First-principles data

compound & symmetry & system & functional & remark & result \\
\hline
m-HfO2(-111) surface without adsorbates & - & band of the Si-Cl stretch of Cl bonded to Hf and Si (mixed with the symmetric Si-Cl stretch of Cl bonded to Si; skeletal bend at Si bonded to three Cl and O; one mode per cell) at the reacting site after the step SiCl4 → SiCl3* + Cl*, 1.3 nm² cell & r2SCAN+rVV10 & not checked against measurements; the product may have lower forms & surface-normal component of the infrared intensity per cell 0.4 km/mol \\
Si(100)-(2×1) with two Cl atoms per dimer, one at each end & - & surface Cl atom (bonded to Hf of the adsorbate; 2.5 Å above the adsorbate-free surface's top heavy atom) beside reacted Hf(MeCp)2Me(OMe) (split into C13H17ClHfO (with Cl from the slab, with no bond to the surface) and CH3 (on Si)), coverage 0.42 per nm² & r2SCAN on r2SCAN+rVV10 geometries & other products may be lower & Q_Bader of Cl (ground state) -0.68 e; final-state Bader charge of Cl, including the core-hole charge 0.04 e \\
second activated complex formed as HF splits the tantalum–oxygen bond of TaO(OH)2-OTaO(OH)2 (a cluster mimicking Ta2O5) in aqueous solution & - & 6 further explicit waters, etchant at 1 mol/L, a path on which the metal first binds the new group; at this point: H transfer & B3LYP-D4/C-PCM & - & Ta–O distance to the leaving group 2.024 Å; magnitude of the imaginary frequency ν‡ 839 cm⁻¹ \\
As transport along the Σ11 (113)/[1-10] symmetric tilt grain boundary in face-centred cubic Ir & - & - & r²SCAN & this method missed its lab check & As–V pair migration energy along [1-10] (Ir sites) 1.90 eV \\
gas-phase ion-pair formation e⁻ + SbH2(NHtBu) → SbH2⁻ + NHtBu⁺ (rearranged) + e⁻ & - & - & r2SCAN-D4//ωB97X-D3(BJ) & not checked against measurements & 0 K thermochemical limit for the reaction 5.87 eV \\
amorphous La2Hf2O7 & - & reaction La-O + HF → La-F + H-O of one molecule with one La-O bond, at one 2.43 Å bond picked for a low transition state, with the attacked La bonded to 5 O, and the leaving O to 1 Hf and 2 La at angles of 118° and 129° to the bond & PBE0-D3(BJ) on r2SCAN+rVV10 geometries & the same calculation in r2SCAN+rVV10 missed its lab check on reaction energies; a learned potential made the glass; other bonds change too; the search is unsure in glasses with a metal; the molecule falls apart with no barrier; the attacked bond doesn't fully break & product-state energy with the free molecule plus empty glass as the zero of energy (negative = more stable) -1.80 eV \\
a 5-atom Ta cluster on monolayer MoTe2 & - & lowest form found, unreacted with the surface & rev-vdW-DF2 & the same calculation in r2SCAN+rVV10 missed its lab check & E_f/atom, referenced to the bulk metal 2.91 eV; binding energy per atom relative to free atoms (positive = bound) 5.35 eV \\
elementary step HfI2* + H* → HfI* + HI* on Hf/N-terminated HfN(100) & - & - & rev-vdW-DF2 & freeing the products takes more than this barrier; a reactant or product has no intact minimum & length of the breaking Hf-I bond in the transition state 4.79 Å; I-H bond length in the transition state (forming bond) 1.76 Å; TS imaginary mode frequency with a frozen slab (absolute value) 55 cm⁻¹; net atomic Bader charges summed over the adsorbate in the transition state -0.31 e; ZPE difference between transition state and initial state -0.05 eV \\
In-Ga-Zn oxide (amorphous, 1:3:6 metal atomic ratio) & - & Ga atom (bonded to 4 O; 3.75 Å from the defect) at interstitial H (charge -1; as a hydroxyl; nearest metals Zn at 2.4 Å, Ga at 2.4 Å, Ga at 2.6 Å, Ga at 2.8 Å and Zn at 3.1 Å) & r²SCAN & such values missed their lab check; a learned potential made the glass; metals trap two of the electrons, and in HSE06 such forms are almost never as stable as charge +1 & C_Q(⁷¹Ga) -14.0 MHz; asymmetry parameter of the nuclear quadrupole interaction 0.69 \\
gas-phase conversion of BCl2NH2 to BCl(NH2)2 via protonolysis by NH3 with release of HCl & - & - & ωB97M-V//ωB97X-D3(BJ) & - & ΔrH(298 K) -17.0 kJ/mol; reaction Gibbs free energy (T = 100 °C, p = 1 bar) -15.5 kJ/mol; reaction Gibbs free energy (T = 200 °C, p = 1 bar) -15.3 kJ/mol; reaction Gibbs free energy (T = 300 °C, p = 1 bar) -15.3 kJ/mol; reaction Gibbs free energy (T = 400 °C, p = 1 bar) -15.5 kJ/mol \\
2H-MoS2 & - & S-site F complexed with S-site O, 2H polytype, at the measured lattice, charge -1, Cs symmetry, local vibrational mode: the 4th highest of 4, in a phonon gap & r²SCAN & its lab check passed, but had no case like this & harmonic wavenumber ν̃ 247 cm⁻¹ \\
quartz (SiO2) & P3_221 & Si-site Tc, charge 0, spin 1/2, about C2 symmetry, nucleus: Tc with 4 O at 1.85 to 1.86 Å, part of the defect and with the most spin & HSE06 & not checked against measurements; the ground state is unsure & quadrupole coupling constant CQ of ⁹⁹Tc -8.01 MHz; nuclear quadrupole coupling asymmetry η 0.00 \\
sublimation In2(C7H16NO)2(tBu)4(s) → In2(C7H16NO)2(tBu)4(g) (C7H16NO has SMILES CC(C)(C)NCCC[O-]) & - & molecular crystal, space group C2/c, 4 formula units per primitive cell, hypothetical packing copied from the Ga analogue, an ordered model of a disordered crystal & r2SCAN+rVV10//rev-vdW-DF2 & the same calculation in rev-vdW-DF2 missed its lab check on differences between like compounds & static sublimation energy without vibrational contributions 177.1 kJ/mol; heat of sublimation at 298 K (approximated as static energy − 2RT) 172.2 kJ/mol \\
4H-SiC & P6_3mc & C-site B complexed with Si-site Ge, 4H polytype, charge +1, spin 1, on the hexagonal site of Si and the quasi-cubic site of C, about C1 symmetry, nucleus: Si with 3 C at 1.87 to 1.89 Å and 1 B at 1.99 Å, 1.99 Å from the atom with the most spin & DD-PBE0 on HSE06 geometries & the ground state is unsure; the isotropic part lacks core polarization & Si-29 contact hyperfine constant 4.90 MHz; ²⁹Si anisotropic hyperfine parameter b (with A∥ = a + 2b) -8.32 MHz \\
amorphous Ga-Zn-O with Ga:Zn = 2:1 & - & O atom (bonded to 2 Ga and 1 Zn; 3.11 Å from the defect) at an O vacancy holding one H (charge +1; as H on metal; the missing O was bonded to 2 Ga and 1 Zn; nearest metals Ga at 2.1 Å, Zn at 2.4 Å, Ga at 2.5 Å, Ga at 2.6 Å and Zn at 3.2 Å) & r²SCAN & not checked against measurements; a learned potential made the glass; without the cell's charged background, about 0.2 eV higher per unit of positive charge; with the core hole its sign may differ & initial-state O 1s binding energy relative to the average for oxygen in the defect-free film 0.42 eV; O 1s binding energy shift without final-state effects, relative to the same atom in the absence of the defect 0.34 eV \\
formation of W(N(CH3)2)(CH3)5 and SiH3CH3 from W(CH3)6 and SiH3N(CH3)2 by gas-phase ligand exchange & - & - & PW6B95-D3(BJ)//ωB97X-D3(BJ) & not checked against measurements & activation enthalpy at 298 K relative to the separated reactants on the singlet surface 128.6 kJ/mol \\